Computed values

Crystal	Space group	System	Functional	⁶⁹Ga nuclear quadrupole coupling eQV_zz/h [MHz]	Voronoi atomic spin population ρ [electrons]
wurtzite GaN	P6_3mc, no. 186	substitutional arsenic impurity at the nitrogen site complexed with a substitutional manganese impurity at the gallium site, charge -1, spin 5/2, about C3v symmetry, nucleus: Ga with 4 N at 1.96 to 1.98 Å, 5.66 Å from the atom with the most spin	PBEsol on HSE06 geometries	8.52	0.007
beta-Ga2O3	C2/m, no. 12	substitutional lithium impurity at the gallium site complexed with a substitutional nitrogen impurity at the oxygen site, charge +2, spin 1/2, on the Ga site with 4 O at a mean 1.84 Å and the O site with 3 Ga at a mean 1.87 Å, about C1 symmetry, nucleus: Ga with 3 O at 1.80 to 1.86 Å and 1 N at 2.06 Å, 2.06 Å from the atom with the most spin	PBEsol on HSE06 geometries	61.7	0.011